Simulation summary

Crystal; Symmetry; Method; Cell volume per atom [Å³/atom]
La2Pd2Sn; Immm; BEEF-vdW; 25.2
InGaN₂; P2/m; GGA-PBEsol; 11.0